First-principles data

Calculations on a neutral In vacancy (2-fold site) in KCo2In9 (space group P6/mmm) (24-atom cell) with DFT-PBE yield a DOS within ~0.4 eV of EF of 0.566 states/eV per atom.
Calculations on Zr2CN (space group P4/mmm) with DFT-r2SCAN yield a DOS within ~0.4 eV of EF of 0.229 states/eV per atom.
With DFT-PBE, we obtain for a substitutional oxygen impurity at the sulfur site (next to 6 Zr) in ZrWCS (space group P-6m2, No. 187) (substitution level 1/8) a DOS within ~0.4 eV of EF of 0.388 states/eV per atom.
Calculations on TiWO5 (space group Pmn2_1, No. 31) with r²SCAN+SOC yield a DOS within ~0.4 eV of EF of 0.001 states/eV per atom.
Calculations on a substitutional nitrogen impurity at the boron site (site 3 of 3) in Ta5B6 (space group Cmmm, No. 65) (N doping level: 16.7%) with DFT-r2SCAN yield a DOS within ~0.4 eV of EF of 0.256 states/eV per atom.
Calculations on MgIn2 (space group C2/m, No. 12) with r²SCAN+rVV10 yield a DOS within ~0.4 eV of EF of 0.375 states/eV per atom.
With DFT-PBEsol, we obtain for a substitutional gold impurity at the magnesium site in MgLa6Al (space group P4/mmm, No. 123) (substitution level 1/4) a DOS within ~0.4 eV of EF of 1.262 states/eV per atom.
Calculations on boron carbide (B13C2) with DFT-PBEsol yield a DOS within ~0.4 eV of EF of 0.205 states/eV per atom.
Calculations on a substitutional arsenic impurity at the tin site in ordered Si0.5Ge0.375Sn0.125 (space group P3m1, No. 156) (substitution level 1/4) with DFT-PBEsol yield a DOS within ~0.4 eV of EF of 0.154 states/eV per atom.
Calculations on pyrite-type silicon diphosphide with optB86b-vdW yield a DOS within ~0.4 eV of EF of 0.132 states/eV per atom.
Calculations on Ni substituting for Co in Co (space group Fm-3m) (3.7% Ni) with DFT-PBEsol yield a DOS within ~0.4 eV of EF of 1.146 states/eV per atom, a spin polarization ratio near the Fermi energy of -60.94 %, a total magnetization of the cell of 42.4 μ_B and a largest atomic spin magnetic moment of 1.614 μ_B.
Calculations on Al3Au (space group Pm-3m, No. 221) with DFT-PBE yield a DOS within ~0.4 eV of EF of 0.414 states/eV per atom.
With DFT-r2SCAN, we obtain for a substitutional antimony impurity at the selenium site in vanadium(IV) selenide (VSe2) (space group P-3m1, No. 164) (1-in-16 doping, with +1.5% equibiaxial strain parallel to (0001)) a DOS within ~0.4 eV of EF of 0.519 states/eV per atom and a largest atomic spin magnetic moment of 1.350 μ_B.
With r²SCAN+rVV10, we obtain for a substitutional indium impurity at the tin site in TiSnSe (space group P3m1, No. 156) (In doping level: 25%) a DOS within ~0.4 eV of EF of 0.612 states/eV per atom.
Calculations on a neutral vacant oxygen site (10-fold site) in NbZrO4 (space group P-4m2, No. 115) (supercell of 24 atoms) with DFT-PBEsol (remark: doubtful) yield a DOS within ~0.4 eV of EF of 0.425 states/eV per atom.
With DFT-PBE, we obtain for ordered Sr0.5Ca0.5Pb3 (space group P4/mmm, No. 123) (remark: doubtful) a DOS within ~0.4 eV of EF of 0.469 states/eV per atom.